Relaxed structures from a DFT study of these cases:
- tricarbonyl(1,3-cyclohexadiene)ruthenium adsorbed on a full inhibitor layer of aniline (bound by aniline → C6H6N* + ½ H2; 5.4 per nm²) on bare Cu(111)
- the reaction Ru(chd)(CO)3 → Ru(CO)3* + chd* (Ru(chd)(CO)3 = tricarbonyl(1,3-cyclohexadiene)ruthenium) at a full inhibitor layer of aniline (bound by aniline → C6H6N* + ½ H2; 5.4 per nm²) on bare Cu(111)
- tricarbonyl(1,3-cyclohexadiene)ruthenium adsorbed on a full inhibitor layer of aniline (bound by aniline → C6H6N* + ½ H2; 5.4 per nm²), less one molecule per cell, on bare Cu(111)
- the reaction Ru(chd)(CO)3 → Ru(chd)(CO)2* + CO* (Ru(chd)(CO)3 = tricarbonyl(1,3-cyclohexadiene)ruthenium) at a full inhibitor layer of aniline (bound by aniline → C6H6N* + ½ H2; 5.4 per nm²), less one molecule per cell, on bare Cu(111)

They can include metastable forms and reference structures, such as a clean host or a free molecule. Learned potentials proposed many of the starting structures, and made any amorphous part.

A slab (C57Cu108H56N8O3Ru), relaxed in r2SCAN+rVV10 with the first 54 atoms held:
233
Lattice="13.0813 0 0 -6.5407 11.3288 0 0 0 30" pbc="T T F"
Cu 2.907 0 6
Cu 7.267 0 6
Cu 11.628 0 6
Cu 0.727 1.259 6
Cu 5.087 1.259 6
Cu 9.448 1.259 6
Cu -1.454 2.518 6
Cu 2.907 2.518 6
Cu 7.267 2.518 6
Cu 0.727 3.776 6
Cu 5.087 3.776 6
Cu 9.448 3.776 6
Cu -1.454 5.035 6
Cu 2.907 5.035 6
Cu 7.267 5.035 6
Cu -3.634 6.294 6
Cu 0.727 6.294 6
Cu 5.087 6.294 6
Cu -1.454 7.553 6
Cu 2.907 7.553 6
Cu 7.267 7.553 6
Cu -3.634 8.811 6
Cu 0.727 8.811 6
Cu 5.087 8.811 6
Cu -5.814 10.07 6
Cu -1.453 10.07 6
Cu 2.907 10.07 6
Cu 1.454 0 8.056
Cu 5.814 0 8.056
Cu 10.174 0 8.056
Cu -0.727 1.259 8.056
Cu 3.634 1.259 8.056
Cu 7.994 1.259 8.056
Cu 1.454 2.518 8.056
Cu 5.814 2.518 8.056
Cu 10.174 2.518 8.056
Cu -0.727 3.776 8.056
Cu 3.634 3.776 8.056
Cu 7.994 3.776 8.056
Cu -2.907 5.035 8.056
Cu 1.454 5.035 8.056
Cu 5.814 5.035 8.056
Cu -0.727 6.294 8.056
Cu 3.634 6.294 8.056
Cu 7.994 6.294 8.056
Cu -2.907 7.553 8.056
Cu 1.454 7.553 8.056
Cu 5.814 7.553 8.056
Cu -5.087 8.811 8.056
Cu -0.727 8.811 8.056
Cu 3.634 8.811 8.056
Cu -2.907 10.07 8.056
Cu 1.454 10.07 8.056
Cu 5.814 10.07 8.056
Cu 8.682 0.004 10.065
Cu 6.528 1.211 10.09
Cu 2.172 1.282 10.141
Cu 10.898 1.257 10.099
Cu 4.347 2.502 10.085
Cu 8.715 2.522 10.084
Cu 6.49 3.75 10.094
Cu 10.894 3.746 10.09
Cu 2.182 3.781 10.109
Cu 0.016 5.045 10.078
Cu 4.326 5.008 10.134
Cu 8.744 4.996 10.13
Cu -2.226 6.277 10.094
Cu 2.192 6.319 10.123
Cu 6.56 6.274 10.089
Cu 0.025 7.546 10.132
Cu 4.369 7.541 10.079
Cu -2.193 8.791 10.07
Cu 2.172 8.801 10.08
Cu -0.04 10.045 10.132
Cu 4.386 10.04 10.065
Cu -4.353 10.055 10.114
Cu -6.519 11.319 10.097
Cu -2.229 11.306 10.126
Cu -0.023 2.474 10.16
Cu 8.72 7.543 10.155
Cu 6.539 8.746 10.168
Cu -1.433 5.037 12.022
Cu -1.443 7.499 12.038
Cu 2.919 10.16 11.978
Cu 11.632 0.007 12.064
Cu 5.085 1.215 12.062
Cu 9.417 1.225 12.084
Cu 7.255 2.446 12.064
Cu 0.715 3.761 12.071
Cu 7.255 4.927 12.053
Cu 5.122 6.251 12.054
Cu 3.027 7.665 12.133
Cu 7.262 10.013 12.077
Cu 2.824 0.074 12.2
Cu -1.453 2.532 12.239
Cu 2.956 2.609 12.167
Cu 5.113 3.742 12.237
Cu 9.429 3.663 12.234
Cu 2.846 5.166 12.182
Cu 9.436 6.211 12.243
Cu 0.704 6.302 12.24
Cu -3.617 8.787 12.174
Cu 0.79 8.801 12.181
Cu 5.154 8.82 12.234
Cu -1.554 10.029 12.151
Cu 0.679 11.309 12.236
Cu 0.69 1.238 12.283
Cu 7.277 7.434 12.298
N 3.949 3.323 13.815
N 1.887 5.993 13.826
N 3.894 8.609 13.775
N -2.619 9.367 13.837
N 0.549 10.064 13.767
N 1.825 0.743 13.882
N 10.758 3.31 13.853
H 7.288 4.224 13.941
N 8.373 6.74 13.892
H -2.34 4.314 14.044
H -1.496 6.876 13.977
H 3.407 9.485 13.975
H -0.36 9.64 13.961
H 3.498 4.198 14.081
H 2.328 6.882 14.056
H 7.16 9.64 14.121
H 5.134 0.889 14.189
H 2.279 1.607 14.172
H 0.703 3.591 14.246
H -3.056 10.225 14.171
H 5.124 6.256 14.338
H -4.3 7.601 14.251
H 11.596 0.786 14.372
H 8.325 0.981 14.568
C 7.594 4.63 14.912
C -1.678 7.366 14.94
C 4.32 2.715 15.025
C 8.14 5.915 15.005
C 4.293 8.129 15.032
C -2.255 8.642 14.986
C 1.077 10.336 15.047
C 1.523 0.045 15.06
C 4.915 1.453 15.101
C 10.887 2.69 15.105
C 1.554 5.409 15.055
C -5.619 10.111 15.064
C 0.961 4.149 15.152
C 4.901 6.883 15.206
C 11.363 1.381 15.257
C 8.199 0.238 15.355
H 0.436 8.451 15.847
H 6.986 2.84 15.904
C 7.406 3.829 16.027
H -0.904 5.692 16.018
H 3.6 9.889 16.048
C -1.342 6.677 16.095
C 0.873 9.413 16.081
C 4.065 3.392 16.227
H 3.597 4.366 16.192
H 10.228 4.431 16.171
C 1.845 6.092 16.248
H 2.302 7.072 16.201
H 6.789 8.44 16.203
C 4.046 8.91 16.171
C 7.237 9.423 16.244
C 1.861 0.6 16.306
C 5.243 0.9 16.33
H 2.335 1.571 16.34
C 10.615 3.425 16.269
C 8.475 6.365 16.292
C -2.487 9.19 16.256
H -2.951 10.164 16.33
H 0.232 2.614 16.435
C 0.687 3.591 16.389
H -4.18 7.352 16.408
H -0.838 11.252 16.369
C 11.599 0.857 16.518
C 5.212 6.428 16.477
H 5.676 5.461 16.59
H 5.454 11.185 16.606
C 8.495 0.561 16.67
H 8.887 1.542 16.893
C 7.737 4.297 17.295
C -1.564 7.243 17.345
C 8.27 5.574 17.414
C 4.352 8.445 17.438
C -2.143 8.503 17.411
C 1.189 9.734 17.39
C 4.995 1.587 17.512
C 4.404 2.842 17.45
C 10.853 2.897 17.527
C 1.57 5.527 17.483
C -5.514 9.989 17.472
C -4.944 11.256 17.489
C 0.99 4.268 17.565
C 4.932 7.193 17.603
C 11.361 1.611 17.664
C 1.72 10.983 17.697
H 7.585 3.669 18.164
H -1.298 6.698 18.243
H 1.017 8.995 18.167
H 4.139 9.077 18.294
H 1.846 0.415 18.427
H 4.199 3.406 18.354
H 10.641 3.505 18.401
H 8.543 5.967 18.387
H 1.82 6.081 18.382
H -2.346 8.959 18.372
H 7.37 9.446 18.39
H 5.267 1.151 18.465
H 0.774 3.813 18.524
H 11.568 1.193 18.642
H 5.18 6.817 18.589
H 1.957 11.254 18.721
H -0.507 10.522 19.465
H -3.023 10.773 19.667
C -1.003 10.457 20.428
O 7.446 2.573 20.476
C -2.407 10.592 20.541
O 2.94 2.997 20.795
C 6.545 1.988 20.877
C 3.764 2.249 21.075
Ru 5.087 0.954 21.562
H 0.783 10.443 21.618
C -0.3 10.383 21.675
C -2.907 10.628 21.883
H -3.955 10.891 21.997
H -0.566 8.467 22.589
H -2.856 8.679 22.761
C -0.843 9.51 22.787
C -2.368 9.65 22.905
C 5.264 1.387 23.411
H -0.357 9.782 23.726
H -2.648 9.986 23.905
O 5.363 1.56 24.539

A slab (C57Cu108H56N8O3Ru), relaxed in r2SCAN+rVV10 with the first 54 atoms held:
233
Lattice="13.0813 0 0 -6.5407 11.3288 0 0 0 30" pbc="T T F"
Cu 2.907 0 6
Cu 7.267 0 6
Cu 11.628 0 6
Cu 0.727 1.259 6
Cu 5.087 1.259 6
Cu 9.448 1.259 6
Cu -1.454 2.518 6
Cu 2.907 2.518 6
Cu 7.267 2.518 6
Cu 0.727 3.776 6
Cu 5.087 3.776 6
Cu 9.448 3.776 6
Cu -1.454 5.035 6
Cu 2.907 5.035 6
Cu 7.267 5.035 6
Cu -3.634 6.294 6
Cu 0.727 6.294 6
Cu 5.087 6.294 6
Cu -1.454 7.553 6
Cu 2.907 7.553 6
Cu 7.267 7.553 6
Cu -3.634 8.811 6
Cu 0.727 8.811 6
Cu 5.087 8.811 6
Cu -5.814 10.07 6
Cu -1.453 10.07 6
Cu 2.907 10.07 6
Cu 1.454 0 8.056
Cu 5.814 0 8.056
Cu 10.174 0 8.056
Cu -0.727 1.259 8.056
Cu 3.634 1.259 8.056
Cu 7.994 1.259 8.056
Cu 1.454 2.518 8.056
Cu 5.814 2.518 8.056
Cu 10.174 2.518 8.056
Cu -0.727 3.776 8.056
Cu 3.634 3.776 8.056
Cu 7.994 3.776 8.056
Cu -2.907 5.035 8.056
Cu 1.454 5.035 8.056
Cu 5.814 5.035 8.056
Cu -0.727 6.294 8.056
Cu 3.634 6.294 8.056
Cu 7.994 6.294 8.056
Cu -2.907 7.553 8.056
Cu 1.454 7.553 8.056
Cu 5.814 7.553 8.056
Cu -5.087 8.811 8.056
Cu -0.727 8.811 8.056
Cu 3.634 8.811 8.056
Cu -2.907 10.07 8.056
Cu 1.454 10.07 8.056
Cu 5.814 10.07 8.056
Cu 8.682 0.004 10.064
Cu 6.528 1.212 10.089
Cu 2.171 1.282 10.14
Cu 10.898 1.257 10.099
Cu 4.347 2.503 10.085
Cu 8.715 2.523 10.085
Cu 10.894 3.746 10.09
Cu 2.182 3.781 10.109
Cu 6.49 3.751 10.094
Cu 0.016 5.046 10.078
Cu 4.326 5.008 10.134
Cu 8.744 4.997 10.131
Cu -2.226 6.278 10.095
Cu 2.191 6.319 10.123
Cu 6.56 6.274 10.089
Cu 0.024 7.547 10.133
Cu 4.369 7.541 10.079
Cu -2.193 8.791 10.069
Cu 2.171 8.801 10.08
Cu -0.04 10.046 10.13
Cu 4.386 10.04 10.064
Cu -4.353 10.055 10.114
Cu -6.519 11.32 10.097
Cu -2.229 11.307 10.125
Cu -0.023 2.475 10.159
Cu 8.72 7.543 10.155
Cu 6.539 8.746 10.168
Cu -1.432 5.039 12.023
Cu -1.444 7.5 12.04
Cu 2.919 10.16 11.977
Cu 11.632 0.008 12.064
Cu 5.084 1.217 12.062
Cu 9.417 1.226 12.084
Cu 7.254 2.449 12.064
Cu 0.715 3.762 12.071
Cu 7.255 4.927 12.055
Cu 5.122 6.251 12.054
Cu 3.025 7.665 12.132
Cu -1.556 10.031 12.146
Cu 7.262 10.014 12.076
Cu 2.823 0.076 12.2
Cu -1.452 2.533 12.239
Cu 2.955 2.608 12.166
Cu 5.113 3.742 12.24
Cu 9.43 3.663 12.238
Cu 2.845 5.166 12.183
Cu 9.436 6.211 12.245
Cu 0.703 6.304 12.241
Cu -3.617 8.787 12.173
Cu 0.788 8.803 12.181
Cu 5.154 8.82 12.232
Cu 0.678 11.314 12.23
Cu 0.69 1.24 12.282
Cu 7.277 7.434 12.299
N 3.947 3.318 13.817
N 1.885 5.994 13.827
N 3.894 8.605 13.772
N -2.618 9.37 13.834
N 0.541 10.071 13.758
N 1.825 0.75 13.882
N 10.76 3.314 13.853
H 7.296 4.224 13.948
N 8.375 6.742 13.894
H -2.333 4.319 14.044
H -1.496 6.878 14
H 3.409 9.482 13.973
H -0.373 9.66 13.955
H 3.492 4.192 14.079
H 2.331 6.882 14.055
H 7.159 9.65 14.111
H 5.139 0.888 14.213
H 2.28 1.614 14.173
H -3.057 10.229 14.162
H 0.695 3.597 14.254
H 5.118 6.247 14.337
H -4.298 7.604 14.251
H 11.607 0.794 14.375
H 8.311 0.987 14.572
C 7.599 4.634 14.919
C 4.32 2.719 15.031
C 8.143 5.919 15.009
C -1.682 7.377 14.958
C 4.298 8.126 15.028
C -2.256 8.653 14.99
C 1.079 10.333 15.035
C 1.521 0.051 15.058
C 4.921 1.46 15.119
C 10.889 2.694 15.106
C 1.55 5.416 15.057
C -5.62 10.117 15.056
C 0.954 4.157 15.157
C 4.901 6.879 15.203
C 11.368 1.388 15.259
C 8.199 0.234 15.351
H 0.448 8.438 15.818
H 6.994 2.845 15.916
C 7.412 3.836 16.036
H 3.619 9.894 16.039
H -0.912 5.713 16.058
C -1.35 6.7 16.122
C 0.888 9.396 16.059
C 4.059 3.406 16.227
H 3.584 4.375 16.182
H 10.224 4.435 16.169
C 1.844 6.101 16.248
H 2.307 7.078 16.198
H 6.79 8.439 16.185
C 4.059 8.912 16.164
C 7.237 9.421 16.231
C 1.859 0.6 16.307
H 2.332 1.572 16.346
C 10.612 3.429 16.268
C 8.478 6.373 16.295
C -2.489 9.216 16.253
H -2.949 10.193 16.314
C 5.261 0.926 16.354
H 0.225 2.626 16.446
C 0.679 3.603 16.396
H -4.178 7.361 16.408
H -0.812 11.282 16.403
C 11.603 0.865 16.521
C 5.214 6.427 16.475
H 5.674 5.458 16.59
H 5.46 11.193 16.61
C 8.512 0.54 16.667
H 8.901 1.52 16.9
C 7.741 4.307 17.303
C 8.273 5.586 17.419
C -1.576 7.28 17.365
C -2.154 8.542 17.417
C 4.367 8.451 17.432
C 1.226 9.698 17.367
C 5.018 1.628 17.529
C 4.41 2.875 17.455
C 10.845 2.902 17.528
C 1.565 5.542 17.485
C -5.513 9.981 17.462
C -4.944 11.248 17.486
C 0.981 4.285 17.57
C 4.941 7.197 17.6
C 11.357 1.616 17.666
C 1.76 10.944 17.682
H 1.072 8.948 18.136
H 7.592 3.679 18.173
H -1.315 6.742 18.269
H 4.161 9.087 18.287
H 1.849 0.396 18.428
H 4.207 3.448 18.353
H 10.624 3.505 18.402
H 8.546 5.982 18.391
H 1.817 6.098 18.382
H -2.365 9.01 18.372
H 7.375 9.432 18.377
H 5.316 1.217 18.485
H 0.759 3.834 18.53
H 11.556 1.198 18.646
H 5.189 6.822 18.586
H 2.019 11.197 18.704
H -0.474 10.506 19.228
H -2.83 11.235 19.818
C -0.838 10.459 20.248
O 8.288 2.159 20.251
C -2.154 10.862 20.579
C 7.345 1.703 20.719
H 1.049 9.98 21.15
O 4.102 3.417 21.163
C 4.758 2.486 21.297
C -0.005 10.135 21.367
Ru 5.81 0.905 21.534
C -2.448 10.884 21.98
H -0.552 8.24 22.193
H 3.152 0.015 22.267
C -0.566 9.294 22.494
H -2.694 8.898 22.733
C -1.994 9.733 22.853
C 6.308 1.13 23.362
H 0.091 9.372 23.362
H -2.053 10.032 23.901
O 6.583 1.189 24.472

A slab (C57Cu108H56N8O3Ru), relaxed in r2SCAN+rVV10 with the first 54 atoms held:
233
Lattice="13.0813 0 0 -6.5407 11.3288 0 0 0 30" pbc="T T F"
Cu 2.907 0 6
Cu 7.267 0 6
Cu 11.628 0 6
Cu 0.727 1.259 6
Cu 5.087 1.259 6
Cu 9.448 1.259 6
Cu -1.454 2.518 6
Cu 2.907 2.518 6
Cu 7.267 2.518 6
Cu 0.727 3.776 6
Cu 5.087 3.776 6
Cu 9.448 3.776 6
Cu -1.454 5.035 6
Cu 2.907 5.035 6
Cu 7.267 5.035 6
Cu -3.634 6.294 6
Cu 0.727 6.294 6
Cu 5.087 6.294 6
Cu -1.454 7.553 6
Cu 2.907 7.553 6
Cu 7.267 7.553 6
Cu -3.634 8.811 6
Cu 0.727 8.811 6
Cu 5.087 8.811 6
Cu -5.814 10.07 6
Cu -1.453 10.07 6
Cu 2.907 10.07 6
Cu 1.454 0 8.056
Cu 5.814 0 8.056
Cu 10.174 0 8.056
Cu -0.727 1.259 8.056
Cu 3.634 1.259 8.056
Cu 7.994 1.259 8.056
Cu 1.454 2.518 8.056
Cu 5.814 2.518 8.056
Cu 10.174 2.518 8.056
Cu -0.727 3.776 8.056
Cu 3.634 3.776 8.056
Cu 7.994 3.776 8.056
Cu -2.907 5.035 8.056
Cu 1.454 5.035 8.056
Cu 5.814 5.035 8.056
Cu -0.727 6.294 8.056
Cu 3.634 6.294 8.056
Cu 7.994 6.294 8.056
Cu -2.907 7.553 8.056
Cu 1.454 7.553 8.056
Cu 5.814 7.553 8.056
Cu -5.087 8.811 8.056
Cu -0.727 8.811 8.056
Cu 3.634 8.811 8.056
Cu -2.907 10.07 8.056
Cu 1.454 10.07 8.056
Cu 5.814 10.07 8.056
Cu 6.537 1.212 10.088
Cu 2.176 1.275 10.13
Cu 10.906 1.267 10.086
Cu -0.01 2.486 10.131
Cu 4.35 2.502 10.082
Cu 8.734 2.532 10.089
Cu 6.502 3.744 10.092
Cu -2.167 3.781 10.108
Cu 2.165 3.768 10.071
Cu 4.364 5.008 10.074
Cu 8.751 5.003 10.127
Cu 2.163 6.325 10.113
Cu 6.562 6.276 10.086
Cu 0.01 7.537 10.136
Cu 4.346 7.539 10.105
Cu 8.723 7.538 10.149
Cu -2.191 8.776 10.077
Cu 2.173 8.791 10.088
Cu -4.358 10.049 10.109
Cu -0.042 10.047 10.124
Cu 4.385 10.038 10.061
Cu -6.519 11.323 10.091
Cu -2.228 11.298 10.122
Cu 2.145 11.326 10.063
Cu -0.026 5.061 10.159
Cu -2.215 6.245 10.15
Cu 6.525 8.739 10.171
Cu 2.9 5.102 12.005
Cu 5.118 6.235 12.048
Cu -1.441 7.47 12.043
Cu 2.918 10.136 11.976
Cu 11.626 -0.001 12.05
Cu 5.092 1.217 12.051
Cu 9.425 1.219 12.068
Cu 7.272 2.448 12.066
Cu -1.428 2.532 12.146
Cu 0.762 3.766 12.058
Cu 7.265 4.924 12.05
Cu 0.779 8.817 12.144
Cu 7.242 10.012 12.07
Cu 2.814 0.079 12.183
Cu 2.966 2.597 12.15
Cu 5.121 3.741 12.231
Cu 9.457 3.685 12.222
Cu 9.395 6.244 12.227
Cu 2.998 7.575 12.234
Cu -3.625 8.793 12.158
Cu -1.55 10.031 12.154
Cu 0.677 11.304 12.234
Cu 0.692 1.247 12.264
Cu 0.774 6.299 12.265
Cu 7.245 7.449 12.294
Cu 5.116 8.807 12.251
N 10.944 3.522 13.683
H -2 4.53 13.737
N 3.907 3.37 13.807
N 3.83 8.62 13.803
N -2.666 9.426 13.813
N 0.545 10.062 13.79
N 1.808 0.788 13.885
N 8.349 6.812 13.897
H 7.26 4.307 13.981
H 3.358 9.513 13.965
H -0.33 9.572 13.982
H 3.435 4.238 14.058
N 1.251 6.529 14.137
H -1.584 6.927 14.068
H 7.015 9.761 14.125
H -3.101 10.296 14.115
H 5.116 0.95 14.223
H 2.288 1.641 14.163
H 0.453 4.011 14.162
H -4.325 7.68 14.238
H 11.734 1.059 14.361
H 1.585 7.459 14.379
H 8.341 1.003 14.471
H 4.995 6.27 14.451
C 7.544 4.734 14.949
C 4.303 2.795 15.02
C 10.968 2.986 14.964
C 8.088 6.023 15.023
C -1.762 7.462 15.008
C -2.315 8.748 14.989
C 1.488 0.105 15.061
C 4.909 1.538 15.122
C 0.826 4.383 15.119
C 4.192 8.173 15.079
C -5.727 10.208 15.067
C 1.042 10.405 15.057
C 11.431 1.674 15.208
C 1.271 5.726 15.205
C 8.194 0.31 15.299
C 4.78 6.925 15.298
H 10.148 4.728 15.919
H 6.937 2.961 15.966
H 0.315 8.608 15.984
H 3.535 9.983 16.034
H 0.534 2.529 16.086
C 10.577 3.748 16.075
C 7.35 3.955 16.076
H 3.604 4.476 16.147
C 4.066 3.5 16.209
C 0.835 3.558 16.206
H -1.016 5.853 16.195
C -1.443 6.845 16.208
H 6.618 8.564 16.203
C 3.959 8.999 16.191
C -2.537 9.369 16.227
C 7.107 9.526 16.246
C 0.801 9.56 16.152
H -2.972 10.357 16.237
C 1.888 0.62 16.309
H 2.463 1.536 16.339
C 8.402 6.502 16.307
H 5.713 0.047 16.419
C 5.253 1.021 16.362
H -4.262 7.494 16.41
C 11.568 1.183 16.489
C 1.715 6.179 16.49
H 11.944 0.178 16.638
C 8.488 0.704 16.594
C 5.108 6.523 16.584
H 2.092 7.19 16.581
H 5.578 5.563 16.728
H 8.877 1.697 16.755
C 7.668 4.445 17.34
C 4.424 2.985 17.442
C 10.667 3.243 17.368
C 8.192 5.729 17.44
C -1.661 7.48 17.425
C -2.216 8.752 17.421
C 1.123 9.95 17.441
C 5.017 1.732 17.533
C 1.217 4.017 17.495
C 4.265 8.58 17.474
C -5.598 10.062 17.474
C -4.937 11.284 17.491
C 11.201 1.959 17.6
C 1.699 5.358 17.579
C 4.842 7.332 17.683
C 1.692 11.198 17.676
H 1.63 3.277 18.189
H 7.504 3.831 18.218
H 10.178 3.805 18.159
H 4.244 3.581 18.332
H 4.064 9.246 18.307
H 0.911 9.273 18.262
H 1.944 0.385 18.427
H 8.45 6.146 18.409
H -1.396 6.99 18.351
H -2.405 9.278 18.351
H 7.275 9.523 18.391
H 5.307 1.313 18.489
Cu -0.547 3.607 18.511
H 2.079 5.735 18.521
H 11.109 1.478 18.566
H 8.454 0.199 18.685
H 5.108 6.998 18.68
C -0.384 4.848 20.001
O -0.067 5.968 19.988
O 0.13 0.652 20.299
O 9.167 2.817 20.439
C -0.306 1.69 20.521
C 10.274 3.005 20.675
Ru -1 3.352 21.191
H 1.439 5.746 22.027
H 1.723 3.274 22.224
H -0.632 6.701 22.308
C 0.789 3.76 22.487
C -1.597 4.839 22.731
H -2.605 5.239 22.676
C 0.886 5.233 22.814
C -0.507 5.857 22.986
C -0.177 2.952 23.162
C -1.467 3.529 23.296
H 0.008 1.923 23.446
H 10.786 2.963 23.703
H 1.477 5.348 23.73
H -0.63 6.252 24.001

A slab (C51Cu108H50N7O3Ru), relaxed in r2SCAN+rVV10 with the first 54 atoms held:
220
Lattice="13.0813 0 0 -6.5407 11.3288 0 0 0 32.5" pbc="T T F"
Cu 2.907 0 6
Cu 7.267 0 6
Cu 11.628 0 6
Cu 0.727 1.259 6
Cu 5.087 1.259 6
Cu 9.448 1.259 6
Cu -1.454 2.518 6
Cu 2.907 2.518 6
Cu 7.267 2.518 6
Cu 0.727 3.776 6
Cu 5.087 3.776 6
Cu 9.448 3.776 6
Cu -1.454 5.035 6
Cu 2.907 5.035 6
Cu 7.267 5.035 6
Cu -3.634 6.294 6
Cu 0.727 6.294 6
Cu 5.087 6.294 6
Cu -1.454 7.553 6
Cu 2.907 7.553 6
Cu 7.267 7.553 6
Cu -3.634 8.811 6
Cu 0.727 8.811 6
Cu 5.087 8.811 6
Cu -5.814 10.07 6
Cu -1.453 10.07 6
Cu 2.907 10.07 6
Cu 1.454 0 8.056
Cu 5.814 0 8.056
Cu 10.174 0 8.056
Cu -0.727 1.259 8.056
Cu 3.634 1.259 8.056
Cu 7.994 1.259 8.056
Cu 1.454 2.518 8.056
Cu 5.814 2.518 8.056
Cu 10.174 2.518 8.056
Cu -0.727 3.776 8.056
Cu 3.634 3.776 8.056
Cu 7.994 3.776 8.056
Cu -2.907 5.035 8.056
Cu 1.454 5.035 8.056
Cu 5.814 5.035 8.056
Cu -0.727 6.294 8.056
Cu 3.634 6.294 8.056
Cu 7.994 6.294 8.056
Cu -2.907 7.553 8.056
Cu 1.454 7.553 8.056
Cu 5.814 7.553 8.056
Cu -5.087 8.811 8.056
Cu -0.727 8.811 8.056
Cu 3.634 8.811 8.056
Cu -2.907 10.07 8.056
Cu 1.454 10.07 8.056
Cu 5.814 10.07 8.056
Cu 6.537 1.205 10.101
Cu 10.894 1.226 10.068
Cu 2.173 1.275 10.12
Cu -0.003 2.481 10.102
Cu 4.352 2.496 10.086
Cu 8.711 2.514 10.061
Cu 2.173 3.773 10.104
Cu 6.491 3.753 10.096
Cu 10.905 3.76 10.066
Cu 4.316 5.001 10.131
Cu 8.731 5.039 10.089
Cu 0.01 5.056 10.084
Cu -2.21 6.294 10.106
Cu 2.186 6.311 10.132
Cu 6.552 6.282 10.09
Cu 4.355 7.536 10.091
Cu -2.183 8.799 10.081
Cu 2.171 8.793 10.11
Cu 4.386 10.024 10.089
Cu -4.363 10.056 10.115
Cu -6.523 11.315 10.1
Cu -2.226 11.304 10.13
Cu 2.149 11.32 10.071
Cu -4.358 7.563 10.155
Cu 0.03 7.557 10.161
Cu 6.526 8.742 10.174
Cu -0.026 10.048 10.155
Cu 7.262 4.942 12.046
Cu 5.108 6.227 12.047
Cu 2.942 10.134 12.008
Cu 5.101 1.211 12.072
Cu 9.452 1.272 12.077
Cu 7.284 2.472 12.059
Cu 11.595 2.487 12.096
Cu 2.951 2.575 12.149
Cu 0.672 3.736 12.058
Cu 9.466 3.737 12.084
Cu -1.476 5.007 12.059
Cu -1.427 7.517 12.08
Cu 7.226 9.996 12.087
Cu 5.084 11.317 12.086
Cu 2.788 0.087 12.174
Cu 0.661 1.268 12.245
Cu 5.11 3.739 12.237
Cu 2.794 5.094 12.178
Cu -3.597 6.269 12.23
Cu 0.694 6.321 12.245
Cu 2.985 7.598 12.175
Cu -3.591 8.827 12.175
Cu -1.499 10.05 12.172
Cu 7.269 0.002 12.256
Cu 7.302 7.418 12.29
Cu 0.791 8.837 12.265
Cu 5.13 8.759 12.293
N 1.775 0.755 13.849
N 3.979 3.261 13.803
H 8.323 4.13 13.843
N -2.619 9.621 13.802
H -0.613 4.237 13.93
N 1.632 5.76 13.89
N 8.518 6.825 13.895
N 3.977 8.199 13.853
N 0.762 10.173 13.878
H 5.389 5.854 14.035
H -5.441 9.487 14.005
H -3.082 10.504 14.021
H 9.59 0.285 14.067
H 3.374 4.026 14.106
H 2.189 1.612 14.207
H 6.306 1.927 14.24
H 2.275 6.464 14.245
H 3.52 9.048 14.184
H -0.164 9.904 14.205
H -1.453 7.212 14.313
H -4.274 7.733 14.253
C 8.441 4.563 14.845
C 1.155 0.106 14.929
C -0.127 4.366 14.902
C -5.715 10.078 14.885
C 4.404 2.618 14.984
C 1.027 5.155 14.999
C 8.512 5.952 14.992
C 5.039 6.275 14.983
C 4.325 7.478 15.008
C -2.272 9.077 15.047
C 1.527 10.418 15.028
C 2.688 11.203 15.014
C 5.632 1.961 15.097
C -1.669 7.822 15.194
H 8.493 2.632 15.75
H -1.63 3.212 15.889
C 8.52 3.7 15.924
H 6.588 8.369 15.905
C -0.719 3.787 16.015
C 6.806 9.426 15.973
C 0.879 0.797 16.118
H 10.807 0.796 16.125
C 3.606 2.709 16.132
H 2.668 3.244 16.068
H 5.936 4.684 16.097
H -2.998 10.804 16.118
C 9.906 0.195 16.184
H 1.093 1.853 16.175
C 5.369 5.605 16.153
C -2.548 9.82 16.21
C 6.051 1.456 16.32
C 1.562 5.345 16.285
C 8.633 6.446 16.301
C 3.96 7.981 16.265
H 3.424 8.916 16.315
H 0.217 9.301 16.319
C 1.095 9.93 16.275
H 7.027 1.003 16.397
H 2.453 5.949 16.403
H -0.925 6.344 16.543
C -1.37 7.324 16.453
H 8.705 7.516 16.461
C 0.333 0.145 17.213
C 8.635 4.204 17.213
C 6.563 10.119 17.153
C 4.019 2.19 17.348
C -0.162 3.967 17.277
C 0.984 4.75 17.396
C 8.682 5.585 17.387
C 4.999 6.12 17.391
C 4.294 7.318 17.435
C 1.753 10.276 17.445
C 2.889 11.084 17.414
C 5.254 1.562 17.453
C -2.242 9.319 17.464
C -1.649 8.068 17.595
H 6.132 9.606 18.004
H 0.146 0.711 18.12
H -0.614 3.511 18.149
H 8.683 3.529 18.059
H 3.372 2.292 18.214
H 9.951 0.015 18.328
H 5.266 5.592 18.298
H -2.461 9.923 18.339
H 5.602 1.167 18.4
H 1.445 4.9 18.365
H 8.767 6.008 18.383
H 3.987 7.745 18.384
H 1.377 9.895 18.387
H -1.394 7.676 18.572
H -1.971 5.482 19.106
O 1.3 7.472 19.606
H 10.813 3.138 19.842
H 9.323 3.972 20.22
C -2.048 5.245 20.163
C 0.71 6.753 20.277
C 10.386 3.913 20.482
O 0.962 2.89 20.569
H -2.386 7.366 20.722
C 0.559 3.911 20.903
C -2.257 6.344 21.057
Ru -0.239 5.557 21.435
C 10.55 3.554 21.966
H 11.115 2.626 22.078
H 9.573 3.377 22.429
C -2.139 6.028 22.432
C -1.819 4.659 22.715
C 0.891 5.993 22.913
H -2.176 6.799 23.192
H -1.565 4.432 23.746
O 1.546 6.227 23.824
